First-principles data

| crystal | symmetry | theory | formation energy from the elements [eV/atom] |
|---|---|---|---|
| ordered Mg₀.₅Zn₀.₅ZrPt₂ | R3̄m | r2SCAN | -0.97 |